1. monoclinic HfO2 in P21/c, Sn on Hf's site next to interstitial H, charge -1, C1 symmetry, local vibrational mode: the 3rd highest of 3: HSE06 at r2SCAN's lattice vibrational frequency in the harmonic approximation 969 cm-1
2. amorphous In-Ga-Zn oxide (In:Ga:Zn = 3:1:2), In atom (bonded to 5 O; 3.55 Å from the defect) at an O vacancy holding one H (charge +1; as H on metal; the missing O was bonded to 2 In and 2 Zn; nearest metals Zn at 1.9 Å, In at 2.1 Å, In at 2.9 Å, Zn at 3.1 Å and Ga at 3.1 Å): r²SCAN (remark: such values missed their lab check, which had only other elements; a learned potential made the glass) indium-115 quadrupolar coupling C_Q 179 MHz, EFG tensor asymmetry 0.77
3. Ba-substituted perovskite SrTiO3 (4 Ba on Sr sites per 8 formula units), one quasi-random cell, (001) film at +1% biaxial strain, space group Ama2: r2SCAN+rVV10 (remark: not checked against measurements; for one orientation of the dopants) average bond length d_av of Sr 2.770 Å, minimum Sr bond distance d_min 2.658 Å, ECN of Sr 11.7, largest deviation of Sr from its ideal lattice site 0.13 Å, average bond length d_av of Ba 2.822 Å, minimum Ba bond distance d_min 2.745 Å
4. hafnon (hafnium orthosilicate), Si-on-Hf antisite defect, charge 0, Cs symmetry, local vibrational mode: the 3rd highest of 4, mostly of atoms other than the defect's Si, in a phonon gap: HSE06 at r2SCAN's lattice (remark: its lab check passed, but had no case like this; the structure may be metastable in r2SCAN) vibrational frequency in the harmonic approximation 785 cm-1
5. InGaZnO4 (IGZO) in P2/m, oxygen divacancy, ordered cations, at the O sites with nearest neighbours 1 Ga + 3 In (d_avg = 2.15 Å) and 1 Ga + 3 In (d_avg = 2.15 Å), spin moment 1 μB in the +3 charge state and 0 μB in the +2 charge state: DD-r2SCAN + one-dimensional multiphonon theory with HSE06 coupling (remark: one charge is never the lowest (negative U); from an extrapolated curve; near or past the s-wave limit, so it only shows fast capture; such values missed their lab check badly, and real capture can be far faster) direct multiphonon electron capture cross-section at 300 K, charge state +3 5.5e-16 cm²
6. hydrogenated amorphous carbon (a-C:H) with 36% H (modelled as C96H54), reaction C=C + H2O → C(OH)-CH of one molecule with one C=C bond, at one 1.34 Å bond picked as typical, with the attacked C bonded to 1 H and 2 C, and the double bond's other C to 3 C at angles of 117° and 126° to the bond: transition-state theory on r2SCAN+rVV10 (remark: not checked against measurements; the glass is a bond-switching model; no tunnelling or back reaction) decadic logarithm of the kinetic prefactor in s⁻¹ with the zero-point vibrational term at 900 °C 12.8
7. gaseous Rh(cod)Cp, 10 Pa in 100 Pa of N2, cod: 1,5-cyclooctadiene: unimolecular rate theory on PBE0-D3(BJ) (remark: the same calculation in ωB97M-V missed its lab check on main-group rates; faster routes may be missing; the fastest channel needs a change of spin, so may be far slower) log10 of the upper limit to the total single-step unimolecular decomposition rate in s⁻¹ at 100 °C -29.1, log10 of the upper limit to the total single-step unimolecular decomposition rate in s⁻¹ at 200 °C -18.7, log10 of the upper limit to the total single-step unimolecular decomposition rate in s⁻¹ at 300 °C -11.9, log10 of the upper limit to the total single-step unimolecular decomposition rate in s⁻¹ at 400 °C -7.1, temperature giving an upper bound of 0.01 s⁻¹ on the total first-order rate constant for one-step unimolecular decomposition 555 °C
8. NbCl5 adsorbed on Cl-terminated Si(100)-(2×1) with one Cl per dimer atom, non-dissociative adsorption, θ = 0.85 nm⁻²: r2SCAN+rVV10 (remark: not checked against measurements) E_slab+ads − E_slab − E_ads,free -0.40 eV
9. gaseous GaC14H32NO, the monomer of Ga2(C6H14NO)2(tBu)4 (C6H14NO has SMILES CC(C)(C)NCC[O-]), from the crystal with space group P21/c, 2 formula units per primitive cell: rev-vdW-DF2 dipole moment μ 5.26 D
10. the aqueous cleavage of the Si-Br bond of SiH(SiH3)2-Br (a cluster model of silicon after a halogen's etch) by F⁻, 3 further explicit waters, etchant at 1 mol/L, associative path: ωB97M-V/C-PCM//B3LYP-D4 (remark: this method missed its lab check) ΔG(separated reactants → reactant complex) at 25 °C 35.3 kJ mol⁻¹, free energy of the adduct intermediate relative to the isolated reactants at 25 °C -56.7 kJ mol⁻¹, ΔG_PC relative to isolated reactants (T = 25 °C) -62.0 kJ mol⁻¹
11. amorphous SiO2 with 4.1 OH per nm², reaction O-H* + HfI4 → O-HfI3* + HI at a full inhibitor layer of bis(dimethylamino)dimethylsilane (bound by SiMe2(NMe2)2 + H* → SiC4H12N* + C2H7N; 2.1 per nm²), less one molecule per cell,, 1.45 nm² cell: ωB97M-V//r2SCAN+rVV10 (remark: not checked against measurements; one patch of a glass that a learned potential made; the reference layer relaxed to a lower form; the slab has a lower form) ΔE_r for forming the adsorbed products from the non-interacting reactants -0.72 eV
12. amorphous Si3N4 with NH2 and NH (rearranged configuration), recoil ejection of NH2 from the surface, outward momentum normal to the surface imparted to the entire NH2 moiety, attached via 1 N–Si bond with its N lying 0.75 Å beneath the topmost atom, 1.16 nm² simulation cell, 0 K: PBEsol on r2SCAN geometries (remark: not checked against measurements; a learned potential made the glass) neutral NH2 removal energy at frozen geometry 5.30 eV
13. CH3C(CH2)NH2 adsorbed on the Co (0001) facet: detailed balance with unit sticking on r2SCAN+rVV10//rev-vdW-DF2 (remark: the same calculation in rev-vdW-DF2 missed its lab check on binding energies) log10(k_des/s⁻¹) at 200 °C 1.5, log10(k_des/s⁻¹) at 300 °C 4.5, log10(k_des/s⁻¹) at 400 °C 6.5
14. CuPtAsS2 in Cmc21, r2SCAN structure, axes a < c < b: r2SCAN + spin-orbit coupling + Boltzmann transport with a constant mean free path (remark: the same calculation in r2SCAN missed its lab check; its Fermi surface is small, so slight doping could change this greatly; it has a gap, or nearly one, in some functional, so may be no metal) Hall carrier density at 295 K from the absolute value of the average Hall coefficient 0.0258 ×10²² cm⁻³, Hall mobility per nm of mean free path at 295 K 4.95 cm²/(V s)
15. atomic H adsorbed on Sc/Si-terminated ScSi(010) (axes c < a < b): rev-vdW-DF2 minimum adsorbate–surface H–Sc distance 2.06 Å
16. (100)-oriented Si0.5Ge0.5 with a 2×1 surface whose dimer atoms each carry one H, etch step (*Si)Si(OH)3 + H2O(g) + H2O(g) → *SiH + H2O(g) + Si(OH)4(g) (H2O breaking the last Si-Si back bond, with a second H2O as the proton's relay; once the site has reacted with 2 H2O), Si–O = 1.63/1.64/1.65 Å and Si–Si = 2.36 Å at the reacting Si before scission of its 2.36 Å bond, 1.22 nm² supercell: HSE06-D3(BJ)//r2SCAN+rVV10 with a ωB97M-V cluster correction (remark: r2SCAN+rVV10 missed its lab check on barriers; may include the relief of strain in an etched pit; one random arrangement of the alloy) E_a,rev (from adsorbed products) 2.06 eV
17. polar orthorhombic (Pca21) ZrO2 with La on 6.25% of the cation sites and Ta on 6.25% of the cation sites, stress-free, one quasi-random Zr28La2Ta2O64 cell, single domain, axis 1 the long one and 3 along the polarization as counted from fluorite: HSE (remark: not checked against measurements) elastic stiffness constant C44 84 GPa, elastic stiffness constant C55 73 GPa, elastic stiffness constant C66 110 GPa
18. CH2 on the Si-terminated (111) surface of CoSi2: rev-vdW-DF2 (remark: this method missed its lab check) formation energy w.r.t. CH4(g) + H2(g) 0.79 eV
19. Si (Fd-3m) with Te on 3.12% of the Si sites (1.5×10²¹ cm⁻³), periodic array of neutral dopants, at the undoped r2SCAN lattice, no spin-orbit coupling: TASK on r2SCAN geometries (remark: not checked against measurements) valence-band shift ΔE_v relative to the undoped crystal, aligned at the host cores -0.190 eV, spectral weight P_Km(k) of the valence band edge state 96 %, tellurium character of the valence band edge 5.7 %, change in CBM energy due to doping, with the host atom cores as reference -0.399 eV, fraction of spectral weight preserved at the conduction band edge 68 %, Te character at the bottom of the conduction band 14 %
20. clean β-Ga2O3(010) surface, surface Ga atom (bonded to 3 O, and to C of the adsorbate; 0.1 Å below the adsorbate-free surface's top heavy atom) beside reacted hexafluoroacetylacetone (enol) (split into C5HF6O2 (on Ga and O) and H (on O)), coverage = 0.73/nm2: PBEsol ΔSCF on r2SCAN+rVV10 geometries (remark: its lab check passed, but had no case like this; the surface is metastable, as it has a lower form; its calibration, in a metal, may not carry over; other products may be lower) E_B(Ga 2p3/2) (adsorbate-free surface E_vac = 0, calibrated to one experimental line) 1123.23 eV
21. gas-phase reaction GeH3(iBu) → GeH4 + Me2C=CH2: CCSD(T)//PBE0-D3(BJ) (remark: not checked against measurements) ΔH‡_298K for a single step 376.7 kJ mol⁻¹
22. a-In–Ga–Zn–O with cation ratio In:Ga:Zn = 2:3:1, O atom (of a hydroxyl; neighbours Ga at 2.01 Å (which has 5 O), Ga at 2.10 Å (5 O), Ga at 2.17 Å (5 O); H at 0.969 Å; 0.97 Å from the defect) at an O vacancy holding two H (charge +2; as one H on metal and a hydroxyl; the missing O was bonded to 1 In and 2 Ga; nearest metals Ga at 2.0 Å, In at 2.0 Å, Ga at 2.5 Å, Zn at 3.5 Å and Ga at 3.5 Å): HSE06 ΔSCF on r2SCAN geometries (remark: a learned potential made the glass; without the cell's charged background, about 0.2 eV higher per unit of positive charge) O 1s core-level binding energy shift relative to the O average in the defect-free film 1.33 eV
23. a-In–Ga–Zn–O with cation ratio In:Ga:Zn = 10:1:1, O atom (bonded to 3 In; 1.68 Å from the defect) at an O vacancy holding two H (charge +2; as one H on metal and a hydroxyl; the missing O was bonded to 2 In, 1 Ga and 1 Zn; nearest metals In at 2.1 Å, Zn at 2.2 Å, In at 2.2 Å, Ga at 2.4 Å and Ga at 3.7 Å): HSE06 on r2SCAN geometries (remark: such values missed their lab check; a learned potential made the glass) NQCC C_Q for ¹⁷O 5.38 MHz
24. HF-induced Si–H bond breaking in the SiGe model cluster Si(GeH3)2(SiH3)–H in water, associative attack at 1 molar etchant, with 3 more water molecules included explicitly: r2SCAN-D4/SMD//B3LYP-D4 (remark: this method missed its lab check; in ωB97M-V/SMD it lies below a neighboring minimum, so is no barrier from that side) Gibbs activation energy ΔG‡ of TS1 measured from the separate reactants (2 H transfers with formation of the Si-F bond, 25 °C) 75.5 kJ mol⁻¹
25. gaseous Hf(OMe)4(AsH3), name: (arsine)tetramethoxohafnium: B2GP-PLYP-D3(BJ)//ωB97X-D3(BJ) (remark: not checked against measurements) IE_v 9.08 eV, AIE (cation rearranges) 7.23 eV, electron affinity (adiabatic, anion rearranged) -0.02 eV, VDE (rearranged anion) 2.57 eV
26. interstitial C atom in the subsurface layers of the Co/Si-terminated CoSi(100) slab, 1.3 C atoms/nm², lowest-energy site within 2.15 Å below the surface: rev-vdW-DF2 maximum host-atom displacement 0.78 Å, host strain energy E_strain 1.46 eV
27. reaction B2* → 2 B* on Si-terminated C54-TiSi2(111): harmonic transition-state theory on rev-vdW-DF2 (remark: this method missed its lab check on barriers; the saddle has no imaginary mode on a rigid slab; the surface itself rearranges; the barrier may be too low, as DFT didn't follow the whole path) base-10 logarithm of the forward reaction rate constant in s⁻¹ at 200 °C -3.4, base-10 logarithm of the forward reaction rate constant in s⁻¹ at 300 °C -0.5, base-10 logarithm of the forward reaction rate constant in s⁻¹ at 400 °C 1.5
28. a free-standing (110) film of 4 cation layers cut from rutile (P42/mnm) SnO2, at -2% biaxial strain, bare: r2SCAN+rVV10 (remark: this method missed its lab check) deviation of the cation interplanar spacing d_1,2 from its bulk value (planes indexed from the surface, averaged over the two film surfaces) 0.9 %, deviation of the cation interplanar spacing d_2,3 from its bulk value (planes indexed from the surface, averaged over the two film surfaces) 0.1 %
29. formation of the NiI⁺/O⁻ ion pair in electron collisions with free NiOI molecules: r2SCAN-D4//ωB97X-D3(BJ) (remark: not checked against measurements; a ground state's spin is unsure) minimum energy thermochemically required for the reaction at 0 K 10.67 eV
30. Ir(111)-(2×2) with 0.25 ML of O in fcc sites, C atom (in C2F3O2; bonded to 3 F and C) of reacted CF3COOH (split into C2F3O2 (on Ir) and H (on O)), coverage = 0.98/nm2: r2SCAN on r2SCAN+rVV10 geometries (remark: other products may be lower) C Bader charge (ground state) 1.93 e, Bader atomic charge q(C) in the core-hole final state, hole charge counted 0.90 e, change in adsorbate Bader electron population from the ground state to the core-hole state (overestimates electron transfer) 0.58
31. the product complex of the gas-phase ligand exchange TaBr5 + AlH3 → TaHBr4 + AlH2Br, singlet: ωB97M-V//ωB97X-D3(BJ) (remark: not checked against measurements) relative enthalpy ΔH at 298 K (isolated reactants taken as zero) -167.8 kJ mol⁻¹
32. a-In–Ga–Zn–O with cation ratio In:Ga:Zn = 2:2:1, O atom (bonded to 2 In and 1 Ga at 1.81 to 2.14 Å), defect-free, melt-quenched sample 8: r²SCAN (remark: such values missed their lab check; a learned potential made the glass; the sign means little, as η is near 1) NQCC C_Q for ¹⁷O 4.22 MHz, EFG tensor asymmetry 0.91